{"formula": "Al4SnS7", "sg": "Pc", "xc": "r2SCAN meta-GGA", "electron effective mass [m₀]": 0.84}
{"formula": "Na2BaSnTe4", "sg": "I-42m", "xc": "r2SCAN+rVV10", "electron effective mass [m₀]": 0.37}
{"formula": "Be4H7F", "sg": "Pmn21", "xc": "r2SCAN meta-GGA", "electron effective mass [m₀]": 0.81}
{"formula": "ZnMnF6", "sg": "P-31c", "xc": "r2SCAN+U", "electron effective mass [m₀]": 2.40}
{"formula": "Ag2B4O7", "sg": "P-1", "xc": "r2SCAN meta-GGA", "electron effective mass [m₀]": 0.65}
{"formula": "Rb2H4TeO6", "sg": "C2/c", "xc": "r2SCAN+rVV10", "electron effective mass [m₀]": 0.56}
{"formula": "Y8Cu7MgO20", "sg": "P1", "xc": "r2SCAN meta-GGA", "electron effective mass [m₀]": 36.00}
{"formula": "CsCaMnCl6", "sg": "C2", "xc": "r2SCAN+U+rVV10", "electron effective mass [m₀]": 11.00}